DFT results

## Cu₃Pt₂Y (Imm2)
r2SCAN+SOC results
electronic density of states near the Fermi level (within about 0.2 eV): 0.233 states/eV per atom

## La3Zn2 (I4/mmm)
HSE06 results
atomic volume: 29.5 Å3/atom